Simulation summary

Calculations on the (010) face of Al$_3$PAs$_2$ (space group Imm2) (17.9 Å thin film) with DFT (r2SCAN) yield an ionization energy of 5.71 eV.

Calculations on a neutral vacant P site (next to 5 Re) in Re$_3$P$_4$ (space group P$\bar{1}$) (in the rhenium-rich limit, using a cell of 35 atoms) with r2SCAN+SOC (remark: doubtful: it includes the strain energy of another functional's geometry) yield a formation energy of 2.21 eV.

Calculations on the (001) face of Sc$_2$Ti$_2$CBi$_2$ (space group I4/mmm) (22.3 Å thin film) with DFT (r2SCAN) yield an electronic density of states near the Fermi level (within about 0.2 eV) of 0.697 states/eV per atom.

Calculations on Ti$_6$CSb$_2$ (space group Fm$\bar{3}$m) with PET-OMat-S (machine-learned potential) yield a min. optical phonon freq. at Γ (imag. as negative) of 86.61 cm^-1.